We ran DFT-HSE06 on YRbFr₂Cl₆ (space group Fm3̄m) and found that its computed E_gap is 6.21 eV.

When Y2CoRhO6 (space group P21/c) is calculated with r2SCAN+U, the minimum cobalt–oxygen bond distance d_min is 1.92 Å, the minimum rhodium–oxygen bond distance d_min is 2.04 Å and the minimum yttrium–oxygen bond distance d_min is 2.22 Å.

We ran r2SCAN shifted to the HSE06 gap on Na2CaOsO6 (space group P21/c) and found that its n∞ is 2.45, its high-frequency dielectric constant is 5.99, its refractive index n (λ = 589 nm) is 2.83, its optical birefringence (λ → ∞) is 0.050, its refractive-index anisotropy at 589 nm is 0.103 and its energy at which direct absorption first reaches 1 per micrometre is 2.48 eV.

When Hf₂GeAs₃ (space group P4̄m2) is calculated with DFT-r2SCAN, the elastic shear modulus is 55.5 GPa, the Young's modulus E is 144 GPa, the Poisson ratio is 0.30, the volumetric mass density is 9.74 g/cm^3, the B is 121 GPa and the elastic anisotropy (universal index) is 2.0.

When BaCuCmTe₃ (space group Cmcm) is calculated with r2SCAN+rVV10, the formation energy per atom is -1.42 eV per atom.

When VNp₂K₂S₆ (space group C2/m) is calculated with r2SCAN+rVV10 shifted to the HSE06 gap, the computed E_onset − Eg is 0.05 eV, the energy at which direct absorption first reaches 10 per micrometre is 2.15 eV, the α at 589 nm (direct transitions only) is 9.2 per μm and the ideal solar conversion efficiency of a 0.5 micron thick PV cell without phonon-assisted absorption is 30.5 %.

When HfCaNa₂H₈ (space group I4̄) is calculated with DFT-HSE06, the computed E_gap is 3.51 eV.

We ran DFT-r2SCAN on Hf2RuRh (space group Pmma) and found that its minimum hafnium–ruthenium bond distance d_min is 2.79 Å and its minimum hafnium–rhodium bond distance d_min is 2.81 Å.

We ran r2SCAN+rVV10 on SnCeK₂Te₄ (space group P2/m) and found that its spontaneous magnetization is 0.037 T and its spin polarization at the Fermi level is 55 %.

We ran r2SCAN+U on Tl3PuBr6 (space group P21/c) and found that its spontaneous magnetization is 0.16 T.

We ran r2SCAN+rVV10 on HgPb₃Tl₂Cl₈ (space group R3m) and found that its energy above the hull (EAH) is 158 meV/atom, its E_coh is 2.95 eV per atom, its volumetric mass density is 4.95 g/cm^3 and its formation energy with SOC is -1.044 eV per atom.

When VMg₂K₃F₉ (space group P3̄m1) is calculated with r2SCAN+U, the electron density-of-states effective mass is 0.33 mₑ, the NC (300 K) is 4.8e+18 cm⁻³, the separation between the lowest conduction band and the next one of the same spin is 1.00 eV, the exchange splitting between the conduction band minima of the two spin channels is 0.18 eV, the effective mass (holes) is 42 mₑ and the density-of-states mass md* for holes is 36 mₑ.

We ran r2SCAN+rVV10 on C₇H₆AgN₅ (space group P2₁/c) and found that its electron effective mass m* parallel to the reciprocal axis a* is 0.91 mₑ, its conduction-band effective mass along c is 1.6 mₑ and its electron m* (∥ b) is 5.3 mₑ.

We ran DFT-r2SCAN on RhAcSiN (space group P4/nmm) and found that its actinium 6d density of states at the Fermi energy per eV per actinium atom is 0.36, its actinium 5f density of states at the Fermi energy per eV per actinium atom is 0.067, its rhodium 4d density of states at the Fermi energy per eV per rhodium atom is 0.24, its silicon 3p density of states at the Fermi energy per eV per silicon atom is 0.17 and its nitrogen 2p density of states at the Fermi energy per eV per nitrogen atom is 0.14.

When Y3Cu3Al8 (space group Immm) is calculated with DFT-r2SCAN, the Re(ε) at 633 nm is 3.4 and the imaginary dielectric function ε2(633 nm) is 28.

We ran DFT-r2SCAN on Re₃P₄ (space group C2/m) and found that its reflectivity at 450 nm is 43 %, its reflectivity at 550 nm is 44 %, its reflectivity at 633 nm is 45 % and its reflectivity at 650 nm is 45 %.

When YbNiGe (space group Pnma) is calculated with DFT-r2SCAN, the Re(ε) at 633 nm is 0.89 and the imaginary dielectric function ε2(633 nm) is 16.

When potassium trihydrogen selenite (space group Pbcn) is calculated with r2SCAN+rVV10, the c-axis hole effective mass is 3.7 mₑ, the mh* along a is 9.8 mₑ and the hole mass along the b-axis is 12 mₑ.

We ran DFT-r2SCAN on CoMnP₂ (space group Pmc2₁) and found that its Vzz(Mn) is -2.65 ×10²¹ V/m², its (Vxx − Vyy)/Vzz at the Mn site is 0.95, its Mn quadrupolar coupling magnitude is 21.2 MHz, its highest zero-field quadrupole resonance frequency of the Mn nuclei is 5.65 MHz, its Vzz(Co) is 1.66 ×10²¹ V/m² and its (Vxx − Vyy)/Vzz at the Co site is 0.50.

We ran DFT-r2SCAN on CaMnCoC2 (space group I-4m2) and found that its elastic stiffness C11 is 284 GPa, its elastic stiffness C12 is 42.1 GPa, its elastic stiffness C13 is 70.3 GPa, its elastic stiffness C33 is 164 GPa, its elastic stiffness C44 is 28.5 GPa and its elastic stiffness C66 is 147 GPa.

We ran DFT-r2SCAN on cubic Laves phase Ir₂Th and found that its thorium 6d occupation number per atom is 2.8, its occupied Th 6d band center relative to the Fermi level is -3.33 eV, its thorium 5f occupation number per atom is 0.7, its occupied Th 5f band center relative to the Fermi level is -2.18 eV, its iridium 5d occupation number per atom is 7.9 and its occupied Ir 5d band center relative to the Fermi level is -3.10 eV.

When Ga₂V₃C (space group P4₁32) is calculated with DFT-r2SCAN, the elastic stiffness C11 is 357 GPa, the elastic stiffness C12 is 130 GPa and the elastic stiffness C44 is 133 GPa.

When ThCr2Si2-type Co₂RbSe₂ (space group I4/mmm) is calculated with DFT-r2SCAN, the formation energy per atom is -0.60 eV per atom.

We ran DFT-r2SCAN on Zn₄MgBa₂Si₃ (space group P4̄m2) and found that its barium 5d density of states at the Fermi energy per eV per barium atom is 0.39, its zinc 3d density of states at the Fermi energy per eV per zinc atom is 0.009 and its silicon 3p density of states at the Fermi energy per eV per silicon atom is 0.27.